DFT results

With DD-RSH-CAM, we obtain for a niobium-for-boron substitution (Nb_B) in h-BN (P6_3/mmc) (remark: less sure for a partly filled d or f shell) an E(−1/−2) - E_VBM of 5.94 eV and an E_CBM - E(−1/−2) of 0.79 eV.
Calculations on an oxygen interstitial defect (O_i) in GaN (M_tot = 1 μ_B at q = -1, M_tot = 0 μ_B at q = -2, metastable state at q = -1) with HSE06 (remark: one charge is never the lowest (negative U)) yield an E(−1/−2) - E_VBM of 1.79 eV and an E_CBM - E(−1/−2) of 1.42 eV.
Calculations on a copper-for-gallium substitution (Cu_Ga) in GaAs (ground-state structure at each charge state q) with DD-r2SCAN yield an acceptor ionization energy (0/−1) of 0.22 eV, a d(ET − EV)/dp, 0/-1 level of 0 meV/GPa and a d[EC − ε(0/-1)]/dP of 114 meV/GPa. When GaAs (F-43m) is measured, the defect level above the valence band is 0.15 eV (for Cu, acceptor, Cu_A level).
Calculations on the adsorbed Se atom on suspended monolayer GeSe with the puckered, black-phosphorus-like structure with r2SCAN+rVV10 (remark: one charge is never the lowest in HSE06 (negative U); such values missed their lab check) yield an acceptor ionization energy (0/−1) of 1.43 eV, an E_CBM - E(0/−1) of 0.18 eV and an ε(0/-1) vs. vacuum of -3.56 eV.
With G0W0@r2SCAN + r2SCAN relaxation energies, we obtain for a palladium interstitial defect (Pd_i) in AlAs (remark: a lower state may be missing; less sure for a partly filled d or f shell; not converged with the cell's size; not checked against measurements) an E(+1/0) - E_VBM of 0.26 eV.
Calculations on an adatom of F on free-standing monolayer 1T-ZrS2 with dielectric-dependent range-separated hybrid r2SCAN (remark: depends on the cell's size; the same atoms are lower as another defect; one charge is never the lowest in HSE06 (negative U); such values missed their lab check) yield an E(+1/0) - E_VBM of 0.88 eV, a donor ionization energy (+1/0) of 1.98 eV and an ε(+1/0) vs. vacuum of -6.63 eV.
With r2SCAN+rVV10 + spin-orbit coupling, we obtain for Ti adatom on a freestanding 1T-phase SnSe2 monolayer (remark: depends on the cell's size; a carrier spreads over the cell; such values missed their lab check) an E(+2/+1) - E_VBM of 0.15 eV, an E_CBM - E(+2/+1) of 0.92 eV and an ε(+2/+1) vs. vacuum of -6.14 eV.
With r2SCAN+rVV10 on r2SCAN geometries, we obtain for an extra Sb atom in fluorosilicate glass (SiOF) with 7% F (averaged over the lowest-energy site in each cell) (remark: not checked against measurements; the glass is a bond-switching model) an E(+3/+2) - E_VBM of 0.32 eV, an E(+2/+1) - E_VBM of 1.36 eV, an E(+1/0) - E_VBM of 2.82 eV and an acceptor ionization energy (0/−1) of 5.46 eV.
Calculations on interstitial Ag in monoclinic HfO2 (P21/c) with DD-RSH-CAM (remark: a lower state may be missing; the carriers may be the host's own; less sure for a partly filled d or f shell; this method missed its lab check) yield an E(+3/+2) - E_VBM of 1.50 eV, an E_CBM - E(+3/+2) of 5.29 eV, an E(+2/+1) - E_VBM of 2.14 eV, an E_CBM - E(+2/+1) of 4.65 eV, an E(+1/−1) - E_VBM of 5.60 eV and an E_CBM - E(+1/−1) of 1.18 eV.
Calculations on a ruthenium interstitial defect (Ru_i) in tetragonal perovskite PbTiO3 with r2SCAN with HSE06 band edges (remark: a lower state may be missing; less sure for a partly filled d or f shell; a charge may not be stable; the host's gap is unsure) yield an E(+3/+2) - E_VBM of 0.94 eV and an E_CBM - E(+3/+2) of 2.12 eV.
Calculations on Y on Si's site in beta-Si3N4 (P63/m) with HSE06 (remark: the host's gap may be too narrow; not checked against measurements) yield an acceptor ionization energy (0/−1) of 0.76 eV and an E_CBM - E(0/−1) of 5.01 eV.
With HSE06, we obtain for a substitutional tellurium impurity next to a single vacancy (Te_Si–V_Si) in Si (total magnetization (μB): 1 for q = +1, 2 for q = 0) (remark: the spin is unsure) an E(+1/0) - E_VBM of 0.51 eV and a donor ionization energy (+1/0) of 0.63 eV.
With r2SCAN+rVV10, we obtain for Ti on Zr's site in free-standing monolayer 1T-ZrSe2 (remark: such values missed their lab check) an E(+2/0) - E_VBM of -0.58 eV, an E_CBM - E(+2/0) of 1.42 eV, an ε(+2/0) vs. vacuum of -6.57 eV, an acceptor ionization energy (0/−1) of 0.87 eV, an E_CBM - E(0/−1) of -0.03 eV and an ε(0/-1) vs. vacuum of -5.12 eV.
With DD-r2SCAN, we obtain for a zirconium vacancy (V_Zr) in monoclinic ZrO2 (total magnetization (μB): 1 for q = -3, 0 for q = -4) (remark: one charge is never the lowest (negative U)) an E(−3/−4) - E_VBM of 2.21 eV and an E_CBM - E(−3/−4) of 3.80 eV.
With r2SCAN with HSE06 band edges, we obtain for interstitial Ar in 4H-SiC (P63mc) (remark: the carriers may be the host's own; a lower state may be missing; the host's gap may be too narrow) an E(+2/+1) - E_VBM of 1.37 eV, an E_CBM - E(+2/+1) of 1.77 eV, an E(+1/0) - E_VBM of 1.76 eV and a donor ionization energy (+1/0) of 1.38 eV.
Calculations on a phosphorus interstitial defect (P_i) in t-Te with DD-RSH-CAM (remark: an unsure finite-size correction; a lower state may be missing; spin-orbit coupling matters here, and is left out; this method missed its lab check) yield an E(+1/−1) - E_VBM of 0.24 eV and an E_CBM - E(+1/−1) of 0.20 eV.